Calculated properties

compound	case	functional	kinetic energy of the W along the normal (at 161.42 fs) [eV]	kinetic energy of the W along the normal (at 210.32 fs) [eV]	kinetic energy of the W along the normal (at 271.33 fs) [eV]
initially adsorbate-free W(110) slab with H added at an areal density of 4.7 nm⁻²	recoil ejection of W from the surface, kick along the outward normal to the W atom, which has 10 W-W and 2 W-H bonds to the surface and lies 1.11 Å below the highest atom, 0.85 nm² cell at 0 K, one trajectory after a recoil of 11.54 eV	r2SCAN molecular dynamics	1.24	0.78	0.56